Relaxed structures from a DFT study of an adatom of Ni on free-standing monolayer WSe2 (2H) under 2% biaxial compression

They can include metastable forms and reference structures, such as a clean host or a free molecule. Learned potentials proposed many of the starting structures, and made any amorphous part.

A slab (NiSe72W36, charge +2, net moment 2 μB), relaxed in r2SCAN+rVV10:
109
Lattice="19.3992 0 0 -9.6996 16.8002 0 0 0 19" pbc="T T F"
Se 6.458 1.866 7.229
Se 9.697 1.867 7.216
Se 12.939 1.868 7.225
Se 16.168 1.863 7.244
Se 1.616 4.649 7.246
Se -1.614 4.655 7.241
Se 4.844 4.659 7.229
Se 8.081 4.665 7.214
Se 11.315 4.664 7.21
Se 14.548 4.662 7.223
Se -3.231 7.464 7.211
Se 0.001 7.458 7.223
Se 3.234 7.463 7.22
Se 6.465 7.463 7.216
Se 9.696 7.466 7.211
Se 12.933 7.467 7.209
Se -4.852 10.27 7.212
Se -1.614 10.268 7.213
Se 1.622 10.266 7.217
Se 4.853 10.272 7.22
Se 8.087 10.27 7.225
Se 11.311 10.267 7.223
Se -6.474 13.074 7.241
Se -3.239 13.071 7.222
Se 0.003 13.07 7.216
Se 3.249 13.076 7.227
Se 9.697 13.069 7.244
Se -4.864 15.875 7.245
Se -1.618 15.87 7.219
Se 1.623 15.867 7.22
Se -0.002 1.847 7.304
Se 3.226 1.862 7.257
Se 6.484 13.078 7.253
Se -8.1 15.873 7.304
Se 4.869 15.876 7.253
Se 8.106 15.88 7.308
W 6.472 -0.001 8.92
W 9.703 0.001 8.907
W 12.924 0.007 8.921
W 4.853 2.801 8.934
W 8.082 2.802 8.91
W 11.314 2.801 8.907
W 14.548 2.803 8.928
W 0.002 5.601 8.928
W 3.235 5.605 8.921
W 6.467 5.597 8.91
W 9.701 5.6 8.902
W 12.925 5.604 8.904
W 16.159 5.607 8.913
W -4.847 8.401 8.9
W -1.62 8.401 8.905
W 1.617 8.398 8.909
W 4.853 8.402 8.908
W 8.082 8.397 8.908
W 11.314 8.392 8.904
W -3.234 11.196 8.905
W 0.004 11.202 8.905
W 3.234 11.204 8.912
W 6.468 11.189 8.921
W 9.701 11.196 8.928
W 12.934 11.191 8.913
W -4.847 14.001 8.927
W -1.616 14.002 8.909
W 1.621 13.999 8.911
W 4.856 14.003 8.935
W 0.005 0.002 9.002
W 3.244 0.013 8.964
W 16.163 0.031 8.963
W 1.634 2.8 8.963
W 17.749 2.805 8.955
W 8.107 13.982 8.963
W 11.305 13.968 8.954
Se 6.481 1.867 10.612
Se 9.699 1.868 10.598
Se 12.919 1.874 10.61
Se -1.635 4.701 10.62
Se 1.629 4.697 10.627
Se 4.858 4.678 10.613
Se 8.088 4.669 10.598
Se 11.313 4.668 10.596
Se 14.536 4.682 10.604
Se -3.237 7.476 10.598
Se -0.003 7.479 10.604
Se 3.237 7.477 10.603
Se 6.467 7.464 10.599
Se 9.699 7.462 10.596
Se 12.934 7.468 10.593
Se 8.081 10.25 10.61
Se 11.322 10.247 10.604
Se -4.844 10.259 10.598
Se -1.613 10.268 10.595
Se 1.616 10.267 10.598
Se 4.844 10.261 10.605
Se -6.444 13.034 10.619
Se 6.456 13.038 10.625
Se -3.223 13.058 10.603
Se 0 13.065 10.598
Se 3.228 13.064 10.611
Se -4.816 15.862 10.626
Se -1.605 15.865 10.603
Se 1.609 15.864 10.605
Se 4.82 15.872 10.624
Se 3.256 1.878 10.652
Se 16.138 1.889 10.653
Se -0.02 1.99 10.684
Se 9.705 13.031 10.652
Se -7.983 15.786 10.684
Se 7.988 15.812 10.706
Ni 0.025 0.012 11.791

A slab (NiSe72W36, charge +2, net moment 2 μB), relaxed in r2SCAN+rVV10:
109
Lattice="19.3992 0 0 -9.6996 16.8002 0 0 0 19" pbc="T T F"
Se 3.214 1.854 7.744
Se 6.46 1.859 7.679
Se 9.708 1.859 7.679
Se 12.955 1.854 7.744
Se 1.596 4.655 7.744
Se 4.841 4.661 7.678
Se 8.084 4.661 7.655
Se 11.327 4.661 7.678
Se 14.572 4.655 7.744
Se -3.226 7.443 7.728
Se -0.005 7.443 7.728
Se 3.224 7.464 7.679
Se 6.462 7.47 7.655
Se 9.706 7.47 7.655
Se 12.944 7.464 7.679
Se -4.844 10.27 7.692
Se -1.615 10.258 7.699
Se 1.613 10.27 7.692
Se 4.848 10.277 7.679
Se 8.084 10.278 7.678
Se 11.321 10.277 7.679
Se -6.483 13.084 7.727
Se -3.24 13.071 7.699
Se 0.009 13.071 7.699
Se 3.252 13.084 7.727
Se 6.467 13.091 7.744
Se 9.702 13.091 7.744
Se -4.872 15.873 7.728
Se -1.615 15.861 7.692
Se 1.641 15.873 7.727
Se -1.615 4.627 7.793
Se -8.117 15.887 7.793
Se 4.886 15.887 7.793
Se -0.031 1.848 7.944
Se 16.199 1.848 7.944
Se 8.084 15.903 7.944
W 6.474 5.604 9.349
W 9.694 5.604 9.349
W 8.084 8.392 9.349
W 6.477 0.005 9.387
W 9.692 0.005 9.387
W 4.868 2.803 9.386
W 8.084 2.8 9.358
W 11.3 2.803 9.386
W 3.246 5.613 9.386
W 12.922 5.613 9.386
W -1.615 8.404 9.406
W 1.627 8.405 9.387
W 4.851 8.4 9.358
W 11.318 8.4 9.358
W 14.542 8.405 9.387
W -3.228 11.202 9.387
W -0.003 11.202 9.387
W 3.234 11.19 9.387
W 6.462 11.184 9.386
W 9.706 11.184 9.386
W 12.934 11.19 9.387
W -4.845 13.998 9.406
W -1.615 13.995 9.387
W 1.614 13.998 9.406
W 1.678 2.834 9.471
W 14.49 2.835 9.471
W -3.226 5.602 9.456
W -0.005 5.602 9.456
W 8.084 13.931 9.471
W -8.077 14.004 9.456
W 4.846 14.004 9.456
W -6.466 16.794 9.456
W 3.235 16.794 9.455
W -1.616 2.887 9.619
W -9.623 16.756 9.619
W 6.393 16.757 9.619
Se 8.084 4.673 11.042
Se 6.473 7.463 11.042
Se 9.695 7.463 11.042
Se 3.32 1.878 11.128
Se 6.491 1.876 11.069
Se 9.677 1.876 11.069
Se 12.848 1.878 11.128
Se 1.671 4.735 11.128
Se 4.881 4.684 11.061
Se 11.288 4.684 11.061
Se 14.497 4.735 11.128
Se -3.247 7.505 11.102
Se 0.016 7.505 11.102
Se 3.254 7.482 11.069
Se 12.914 7.482 11.069
Se 4.847 10.241 11.069
Se 8.084 10.232 11.061
Se 11.321 10.241 11.069
Se -4.846 10.268 11.077
Se -1.615 10.277 11.086
Se 1.615 10.268 11.077
Se -6.44 13.035 11.102
Se 3.209 13.035 11.102
Se 6.435 12.986 11.128
Se 9.734 12.986 11.128
Se -3.223 13.062 11.086
Se -0.008 13.062 11.085
Se -4.808 15.86 11.102
Se -1.615 15.864 11.077
Se 1.577 15.86 11.102
Se -1.615 4.768 11.228
Se -7.995 15.816 11.227
Se 4.764 15.817 11.227
Ni 17.783 0.933 11.335
Se 0.251 2.012 11.344
Se 15.917 2.012 11.344
Se 8.084 15.577 11.345

A slab (NiSe72W36, charge +1, net moment 1 μB), relaxed in r2SCAN+rVV10:
109
Lattice="19.3992 0 0 -9.6996 16.8002 0 0 0 19" pbc="T T F"
Se 6.457 1.867 7.247
Se 9.697 1.867 7.233
Se 12.936 1.867 7.243
Se 4.846 4.657 7.248
Se 8.079 4.664 7.232
Se 11.313 4.665 7.229
Se 14.548 4.662 7.239
Se -3.232 7.465 7.229
Se 0.003 7.458 7.24
Se 3.234 7.463 7.237
Se 6.466 7.463 7.233
Se 9.697 7.464 7.229
Se 12.931 7.465 7.227
Se -4.85 10.267 7.229
Se -1.614 10.267 7.23
Se 1.622 10.268 7.234
Se 4.855 10.269 7.238
Se 8.086 10.268 7.244
Se 11.312 10.267 7.239
Se -3.238 13.072 7.24
Se 0.004 13.07 7.234
Se 3.247 13.074 7.247
Se -1.619 15.868 7.236
Se 1.622 15.869 7.237
Se -0.002 1.847 7.322
Se 3.223 1.86 7.274
Se 16.166 1.864 7.263
Se -1.616 4.657 7.257
Se 1.616 4.652 7.263
Se -6.474 13.071 7.257
Se 6.483 13.077 7.268
Se 9.698 13.068 7.263
Se -8.1 15.874 7.322
Se -4.862 15.873 7.263
Se 4.868 15.875 7.268
Se 8.104 15.878 7.327
W 6.474 0.001 8.936
W 9.7 0.001 8.924
W 12.926 0.005 8.937
W 8.083 2.801 8.927
W 11.312 2.803 8.924
W 14.545 2.804 8.944
W -0.001 5.601 8.944
W 3.238 5.605 8.937
W 6.468 5.599 8.927
W 9.697 5.598 8.919
W 12.927 5.6 8.92
W 16.157 5.608 8.929
W -4.851 8.399 8.917
W -1.617 8.401 8.921
W 1.619 8.401 8.925
W 4.851 8.399 8.925
W 8.084 8.394 8.924
W 11.315 8.394 8.92
W -3.232 11.198 8.921
W 0.002 11.201 8.921
W 3.237 11.2 8.928
W 6.468 11.191 8.937
W 9.701 11.193 8.944
W 12.936 11.188 8.929
W -4.849 13.998 8.943
W -1.614 14.001 8.925
W 1.619 14.002 8.928
W 0.003 0.001 9.019
W 3.246 0.011 8.979
W 16.159 0.031 8.978
W 1.633 2.805 8.979
W 4.849 2.799 8.951
W 17.75 2.807 8.969
W 4.856 14.003 8.951
W 8.107 13.979 8.978
W 11.307 13.968 8.969
Se 6.48 1.868 10.627
Se 9.699 1.867 10.614
Se 12.916 1.873 10.624
Se -1.637 4.702 10.635
Se 1.629 4.7 10.64
Se 4.858 4.677 10.627
Se 8.086 4.668 10.615
Se 11.311 4.67 10.611
Se 14.537 4.682 10.62
Se -3.237 7.477 10.612
Se -0.001 7.479 10.618
Se 3.236 7.477 10.619
Se 6.467 7.465 10.615
Se 9.701 7.46 10.612
Se 12.932 7.466 10.608
Se 8.081 10.248 10.624
Se 11.324 10.247 10.62
Se -4.842 10.257 10.612
Se -1.614 10.267 10.61
Se 1.616 10.268 10.614
Se 4.846 10.259 10.62
Se -6.444 13.03 10.635
Se 6.455 13.037 10.641
Se -3.222 13.058 10.618
Se 0.002 13.064 10.613
Se 3.227 13.063 10.624
Se -4.814 15.859 10.64
Se -1.606 15.863 10.619
Se 1.608 15.866 10.62
Se 4.819 15.871 10.641
Se 3.252 1.876 10.667
Se 16.137 1.89 10.666
Se -0.02 1.998 10.701
Se 9.706 13.029 10.666
Se -7.978 15.783 10.701
Se 7.982 15.808 10.722
Ni 0.022 0.012 11.773

A slab (NiSe72W36), relaxed in r2SCAN+rVV10:
109
Lattice="19.3992 0 0 -9.6996 16.8002 0 0 0 19" pbc="T T F"
Se 3.226 1.862 7.339
Se 6.459 1.867 7.314
Se 9.7 1.867 7.303
Se 12.941 1.867 7.314
Se 16.174 1.862 7.338
Se -1.614 4.655 7.327
Se 1.615 4.655 7.327
Se 4.848 4.659 7.314
Se 8.082 4.666 7.303
Se 11.318 4.666 7.303
Se 14.553 4.659 7.314
Se -3.232 7.463 7.303
Se 0.001 7.458 7.309
Se 3.234 7.464 7.303
Se 6.468 7.466 7.303
Se 9.7 7.468 7.303
Se 12.932 7.466 7.303
Se -4.851 10.268 7.303
Se -1.617 10.266 7.3
Se 1.618 10.266 7.3
Se 4.853 10.268 7.303
Se 8.089 10.272 7.314
Se 11.312 10.272 7.314
Se -6.475 13.074 7.328
Se -3.24 13.07 7.309
Se 0.001 13.068 7.3
Se 3.241 13.07 7.309
Se 6.476 13.074 7.327
Se 9.7 13.075 7.339
Se -4.861 15.87 7.328
Se -1.619 15.868 7.303
Se 1.62 15.868 7.303
Se 4.862 15.87 7.327
Se 0.001 1.843 7.388
Se -8.103 15.878 7.388
Se 8.103 15.878 7.388
W 3.248 0.012 9.039
W 6.474 0 9.001
W 9.7 -0.001 8.991
W 12.926 0 9.001
W 16.152 0.012 9.039
W 1.635 2.806 9.039
W 4.851 2.8 9.015
W 8.085 2.801 8.994
W 11.315 2.801 8.994
W 14.549 2.8 9.015
W 17.765 2.806 9.039
W -3.237 5.606 9.001
W 0 5.602 9.011
W 3.238 5.606 9.001
W 6.469 5.6 8.994
W 9.7 5.6 8.991
W 12.932 5.6 8.994
W -4.849 8.4 8.991
W -1.617 8.401 8.992
W 1.618 8.401 8.992
W 4.85 8.4 8.991
W 8.084 8.398 8.994
W 11.316 8.398 8.994
W -6.462 11.193 9.001
W -3.232 11.198 8.992
W 0.001 11.2 8.988
W 3.233 11.199 8.992
W 6.464 11.193 9.001
W 9.7 11.199 9.015
W -4.847 13.999 9.012
W -1.615 14 8.992
W 1.616 14 8.992
W 4.848 13.999 9.011
W 8.087 13.981 9.039
W 11.313 13.981 9.039
W 0 0 9.091
Se 3.249 1.875 10.728
Se 6.479 1.868 10.692
Se 9.7 1.866 10.681
Se 12.921 1.868 10.692
Se 16.151 1.875 10.728
Se -1.629 4.695 10.704
Se 1.631 4.696 10.704
Se 4.857 4.676 10.691
Se 8.086 4.668 10.682
Se 11.314 4.668 10.682
Se 14.543 4.676 10.691
Se -3.234 7.475 10.684
Se 0.001 7.478 10.686
Se 3.236 7.475 10.684
Se 6.467 7.467 10.681
Se 9.7 7.463 10.682
Se 12.934 7.466 10.681
Se -4.842 10.26 10.684
Se -1.614 10.268 10.68
Se 1.615 10.268 10.68
Se 4.844 10.26 10.684
Se 8.079 10.256 10.692
Se 11.322 10.256 10.692
Se -6.447 13.04 10.705
Se 6.448 13.04 10.704
Se 9.7 13.048 10.728
Se -3.223 13.061 10.687
Se 0.001 13.064 10.68
Se 3.224 13.061 10.687
Se -4.818 15.864 10.704
Se -1.607 15.864 10.684
Se 1.608 15.864 10.684
Se 4.818 15.863 10.704
Se 0.001 1.995 10.791
Se -7.971 15.802 10.791
Se 7.972 15.802 10.791
Ni 0 0 11.7

A slab (NiSe72W36, charge +1, net moment 1 μB), relaxed in HSE06:
109
Lattice="19.3288 0 0 -9.6644 16.7392 0 0 0 19" pbc="T T F"
Se 9.663 1.86 7.142
Se 8.051 4.648 7.141
Se 11.274 4.649 7.139
Se 14.496 4.645 7.148
Se -3.221 7.438 7.14
Se 0.001 7.433 7.148
Se 3.222 7.437 7.144
Se 6.443 7.438 7.142
Se 9.663 7.439 7.139
Se 12.884 7.439 7.138
Se -4.833 10.23 7.14
Se -1.61 10.23 7.14
Se 1.614 10.23 7.142
Se 4.835 10.231 7.145
Se 11.271 10.231 7.148
Se -3.227 13.024 7.148
Se 0.002 13.022 7.142
Se -1.613 15.811 7.144
Se 1.614 15.811 7.145
Se -0.001 1.846 7.22
Se 3.216 1.857 7.175
Se 6.436 1.861 7.154
Se 12.889 1.86 7.151
Se 16.108 1.857 7.17
Se -1.611 4.642 7.163
Se 1.611 4.639 7.167
Se 4.83 4.643 7.154
Se 8.056 10.232 7.151
Se -6.449 13.023 7.163
Se 3.232 13.025 7.153
Se 6.454 13.026 7.171
Se 9.662 13.021 7.17
Se -8.066 15.815 7.22
Se -4.841 15.815 7.167
Se 4.844 15.815 7.171
Se 8.068 15.818 7.224
W 6.45 0.001 8.84
W 9.665 0.001 8.829
W 12.879 0.003 8.84
W 8.055 2.792 8.831
W 11.272 2.792 8.829
W 14.492 2.793 8.847
W -0.001 5.58 8.846
W 3.226 5.585 8.84
W 6.445 5.58 8.831
W 9.664 5.579 8.825
W 12.882 5.581 8.827
W 16.101 5.586 8.835
W -4.833 8.369 8.824
W -1.612 8.37 8.827
W 1.612 8.37 8.83
W 4.833 8.369 8.829
W 8.054 8.366 8.829
W 11.274 8.366 8.827
W -3.221 11.158 8.827
W 0.001 11.16 8.826
W 3.223 11.159 8.832
W 6.442 11.152 8.84
W 9.665 11.154 8.847
W 12.889 11.151 8.835
W -4.832 13.948 8.846
W -1.609 13.95 8.83
W 1.611 13.951 8.832
W 0.002 0.001 8.915
W 3.237 0.012 8.875
W 16.095 0.021 8.876
W 1.629 2.797 8.875
W 4.833 2.79 8.852
W 17.692 2.8 8.868
W 8.066 13.928 8.876
W 11.271 13.922 8.869
W 4.836 13.951 8.852
Se 6.457 1.862 10.526
Se 9.664 1.861 10.516
Se 12.871 1.865 10.525
Se -1.627 4.682 10.535
Se 1.622 4.681 10.539
Se 4.841 4.66 10.526
Se 8.057 4.652 10.516
Se 11.271 4.652 10.514
Se 14.486 4.663 10.521
Se -3.225 7.449 10.515
Se 3.224 7.449 10.519
Se 6.444 7.439 10.516
Se 9.665 7.435 10.514
Se 12.885 7.439 10.512
Se -0.001 7.451 10.519
Se -4.826 10.221 10.515
Se -1.609 10.23 10.513
Se 1.609 10.231 10.515
Se 4.827 10.222 10.52
Se 8.051 10.214 10.525
Se 11.281 10.214 10.522
Se -6.423 12.989 10.535
Se -3.212 13.013 10.519
Se 0 13.017 10.515
Se 3.214 13.015 10.523
Se 6.429 12.993 10.54
Se -4.8 15.804 10.539
Se -1.601 15.807 10.519
Se 1.602 15.808 10.52
Se 4.802 15.81 10.54
Se 3.241 1.871 10.56
Se 16.081 1.88 10.558
Se -0.012 1.962 10.574
Se 9.669 12.987 10.558
Se -7.971 15.748 10.574
Se 7.976 15.764 10.586
Ni 0.027 0.016 11.862

A slab (NiSe72W36), relaxed in HSE06:
109
Lattice="19.3288 0 0 -9.6644 16.7392 0 0 0 19" pbc="T T F"
Se 3.215 1.856 7.323
Se 6.437 1.861 7.299
Se 9.665 1.861 7.289
Se 12.893 1.861 7.299
Se 16.115 1.856 7.323
Se -1.608 4.639 7.311
Se 1.608 4.638 7.312
Se 4.83 4.643 7.299
Se 8.053 4.649 7.289
Se 11.276 4.649 7.289
Se 14.499 4.644 7.299
Se -3.221 7.437 7.289
Se 0 7.432 7.295
Se 3.221 7.437 7.289
Se 6.444 7.439 7.289
Se 9.664 7.441 7.289
Se 12.885 7.439 7.289
Se -4.835 10.232 7.289
Se -1.612 10.229 7.287
Se 1.611 10.229 7.287
Se 4.834 10.231 7.289
Se 8.058 10.234 7.299
Se 11.27 10.235 7.299
Se -6.452 13.027 7.312
Se -3.228 13.024 7.295
Se 0 13.021 7.287
Se 3.228 13.023 7.295
Se 6.451 13.027 7.312
Se 9.664 13.027 7.322
Se -4.843 15.813 7.312
Se -1.613 15.81 7.289
Se 1.614 15.81 7.29
Se 4.844 15.813 7.312
Se 0 1.833 7.375
Se -8.077 15.823 7.375
Se 8.077 15.822 7.375
W 3.236 0.012 9.019
W 6.45 0 8.983
W 9.665 0 8.974
W 12.88 0 8.983
W 16.094 0.012 9.019
W 1.629 2.796 9.019
W 4.834 2.79 8.996
W 8.055 2.791 8.976
W 11.274 2.791 8.976
W 14.496 2.791 8.996
W 17.701 2.797 9.019
W -3.225 5.586 8.983
W 0 5.582 8.992
W 3.225 5.585 8.983
W 6.445 5.58 8.976
W 9.665 5.58 8.973
W 12.884 5.58 8.976
W -4.832 8.37 8.973
W -1.611 8.371 8.975
W 1.611 8.371 8.975
W 4.832 8.37 8.973
W 8.054 8.368 8.976
W 11.274 8.368 8.976
W -6.441 11.154 8.983
W -3.221 11.159 8.975
W 0 11.16 8.972
W 3.221 11.158 8.975
W 6.44 11.153 8.983
W 9.664 11.158 8.996
W -4.831 13.948 8.993
W -1.61 13.949 8.975
W 1.609 13.949 8.975
W 4.831 13.948 8.993
W 8.056 13.93 9.019
W 11.272 13.931 9.019
W 0 -0.001 9.084
Se 3.237 1.869 10.704
Se 6.455 1.861 10.67
Se 9.665 1.86 10.66
Se 12.875 1.861 10.67
Se 16.092 1.869 10.704
Se -1.623 4.678 10.682
Se 1.623 4.677 10.682
Se 4.839 4.659 10.669
Se 8.056 4.651 10.661
Se 11.273 4.651 10.661
Se 14.49 4.659 10.669
Se -3.224 7.448 10.663
Se 3.223 7.448 10.663
Se 6.442 7.44 10.66
Se 9.664 7.437 10.661
Se 12.886 7.44 10.66
Se 0 7.45 10.665
Se -4.826 10.224 10.663
Se -1.609 10.231 10.659
Se 1.609 10.231 10.659
Se 4.826 10.223 10.663
Se 8.049 10.219 10.67
Se 11.279 10.219 10.67
Se -6.425 12.994 10.682
Se -3.212 13.014 10.665
Se 0 13.017 10.659
Se 3.212 13.014 10.665
Se 6.425 12.994 10.682
Se 9.664 13.001 10.704
Se -4.802 15.806 10.682
Se -1.602 15.807 10.663
Se 1.603 15.807 10.663
Se 4.802 15.806 10.682
Se 0 1.985 10.76
Se -7.946 15.747 10.76
Se 7.946 15.746 10.761
Ni 0 0 11.713

A slab (NiSe72W36, charge +2), relaxed in HSE06:
109
Lattice="19.3288 0 0 -9.6644 16.7392 0 0 0 19" pbc="T T F"
Se 9.664 1.86 7.247
Se 8.05 4.647 7.246
Se 11.271 4.653 7.243
Se -3.218 7.441 7.247
Se 9.665 7.441 7.245
Se 12.886 7.44 7.246
Se -4.828 10.232 7.245
Se -1.608 10.226 7.25
Se -1.612 15.807 7.249
Se 1.613 15.809 7.25
Se 0.004 1.837 7.328
Se 3.217 1.857 7.285
Se 6.435 1.861 7.259
Se 12.886 1.861 7.257
Se 16.104 1.862 7.268
Se -1.607 4.635 7.282
Se 1.61 4.636 7.281
Se 4.832 4.644 7.261
Se 14.498 4.649 7.256
Se 0.006 7.433 7.255
Se 3.222 7.434 7.255
Se 6.442 7.44 7.251
Se 1.615 10.23 7.254
Se 4.838 10.232 7.255
Se 8.057 10.23 7.26
Se 11.272 10.235 7.257
Se -6.448 13.024 7.272
Se -3.225 13.024 7.253
Se 0.007 13.02 7.251
Se 3.23 13.02 7.256
Se 6.457 13.03 7.286
Se 9.665 13.021 7.279
Se -8.073 15.822 7.329
Se -4.838 15.812 7.271
Se 4.85 15.815 7.286
Se 8.073 15.817 7.325
W 6.454 0.001 8.946
W 9.662 -0.002 8.935
W 12.874 0.004 8.948
W 8.056 2.789 8.937
W 11.273 2.797 8.935
W -3.229 5.593 8.945
W 6.448 5.582 8.94
W 9.659 5.581 8.932
W 12.881 5.578 8.934
W -4.831 8.372 8.933
W -1.607 8.364 8.939
W 1.615 8.369 8.942
W 4.83 8.37 8.94
W 8.057 8.362 8.939
W 11.276 8.369 8.935
W -6.433 11.147 8.944
W -3.218 11.161 8.937
W 0 11.16 8.937
W 3.227 11.158 8.943
W -1.607 13.947 8.938
W 1.618 13.952 8.941
W 3.24 0.009 8.982
W 16.114 0.04 8.984
W 19.316 -0.001 9.02
W 1.629 2.788 8.989
W 4.832 2.792 8.959
W 14.492 2.792 8.953
W 17.689 2.772 8.981
W 0.002 5.588 8.958
W 3.23 5.581 8.952
W 6.446 11.151 8.952
W 9.662 11.157 8.957
W -4.828 13.948 8.953
W 4.824 13.944 8.961
W 8.08 13.937 8.989
W 11.269 13.929 8.979
Se 6.456 1.861 10.634
Se 9.665 1.86 10.622
Se 12.868 1.866 10.632
Se 8.057 4.649 10.625
Se -1.628 4.673 10.639
Se 1.624 4.676 10.65
Se 4.845 4.659 10.638
Se 11.269 4.655 10.622
Se 14.486 4.664 10.63
Se 3.225 7.445 10.633
Se 6.444 7.439 10.626
Se 9.669 7.435 10.624
Se 12.886 7.439 10.62
Se -3.225 7.451 10.629
Se 0.002 7.452 10.637
Se -4.821 10.223 10.628
Se -1.609 10.228 10.623
Se 1.61 10.232 10.626
Se 4.831 10.222 10.634
Se 8.053 10.211 10.637
Se 11.283 10.218 10.631
Se -6.423 12.992 10.642
Se -3.21 13.014 10.63
Se 0.004 13.019 10.624
Se 3.212 13.012 10.64
Se 6.432 12.996 10.646
Se -4.798 15.804 10.647
Se -1.601 15.804 10.629
Se 1.601 15.81 10.63
Se 4.806 15.815 10.64
Se 3.245 1.866 10.671
Se 16.077 1.881 10.676
Se -0.013 1.974 10.715
Se 9.674 12.991 10.673
Se -7.958 15.749 10.696
Se 7.948 15.759 10.727
Ni 19.313 0.001 11.757

A slab (NiSe72W36, charge -1, net moment 1 μB), relaxed in r2SCAN+rVV10:
109
Lattice="19.3992 0 0 -9.6996 16.8002 0 0 0 19" pbc="T T F"
Se 0.001 1.837 7.349
Se 3.224 1.861 7.311
Se 6.459 1.869 7.29
Se 9.7 1.868 7.278
Se 12.941 1.869 7.29
Se 16.176 1.861 7.311
Se -1.612 4.652 7.306
Se 1.614 4.651 7.306
Se 4.849 4.659 7.291
Se 8.084 4.667 7.277
Se 11.316 4.667 7.277
Se 14.551 4.659 7.291
Se -3.231 7.465 7.283
Se 0.001 7.459 7.285
Se 3.233 7.465 7.283
Se 6.468 7.466 7.278
Se 9.7 7.466 7.277
Se 12.932 7.466 7.278
Se -4.85 10.269 7.283
Se -1.615 10.267 7.277
Se 1.617 10.267 7.277
Se 4.852 10.269 7.283
Se 8.09 10.272 7.29
Se 11.311 10.272 7.291
Se -6.477 13.078 7.306
Se -3.239 13.071 7.285
Se 0.001 13.066 7.277
Se 3.24 13.071 7.285
Se 6.479 13.078 7.306
Se 9.7 13.078 7.311
Se -8.109 15.882 7.349
Se -4.865 15.872 7.306
Se -1.618 15.867 7.283
Se 1.62 15.867 7.283
Se 4.866 15.872 7.306
Se 8.11 15.882 7.349
W 3.233 0.01 9.013
W 6.474 0.002 8.978
W 9.7 0 8.969
W 12.926 0.002 8.978
W 16.167 0.01 9.013
W 1.625 2.795 9.012
W 4.851 2.801 8.989
W 8.086 2.804 8.971
W 11.314 2.804 8.971
W 14.549 2.8 8.989
W 17.775 2.795 9.013
W -3.238 5.605 8.978
W 0.001 5.601 8.988
W 3.239 5.605 8.978
W 6.472 5.601 8.971
W 9.7 5.6 8.968
W 12.928 5.601 8.971
W -4.849 8.4 8.969
W -1.614 8.404 8.971
W 1.616 8.404 8.971
W 4.851 8.4 8.969
W 8.086 8.396 8.971
W 11.315 8.396 8.971
W -6.464 11.193 8.978
W -3.228 11.2 8.971
W 0.001 11.2 8.968
W 3.23 11.2 8.971
W 6.466 11.193 8.978
W 9.7 11.2 8.989
W -4.848 14 8.988
W -1.614 13.997 8.971
W 1.615 13.997 8.971
W 4.849 14 8.988
W 8.093 13.996 9.012
W 11.308 13.996 9.012
W 0 0 9.064
Se 3.246 1.874 10.707
Se 6.476 1.87 10.667
Se 9.7 1.868 10.661
Se 12.924 1.87 10.667
Se 16.155 1.874 10.707
Se -1.627 4.689 10.677
Se 1.628 4.689 10.677
Se 4.858 4.673 10.667
Se 8.088 4.669 10.661
Se 11.313 4.669 10.661
Se 14.542 4.673 10.667
Se -3.234 7.474 10.661
Se 0.001 7.476 10.667
Se 3.235 7.475 10.661
Se 6.468 7.467 10.661
Se 9.7 7.462 10.662
Se 12.933 7.466 10.661
Se -4.843 10.262 10.661
Se -1.613 10.269 10.662
Se 1.614 10.269 10.662
Se 4.845 10.262 10.661
Se 8.082 10.257 10.667
Se 11.318 10.257 10.667
Se -6.452 13.047 10.677
Se 6.454 13.046 10.677
Se -3.225 13.063 10.667
Se 0.001 13.063 10.662
Se 3.226 13.063 10.667
Se 9.7 13.053 10.707
Se -4.825 15.866 10.677
Se -1.609 15.865 10.661
Se 1.61 15.865 10.661
Se 4.826 15.865 10.677
Se 0 1.979 10.783
Se -7.985 15.811 10.782
Se 7.987 15.811 10.782
Ni 0 0 11.723
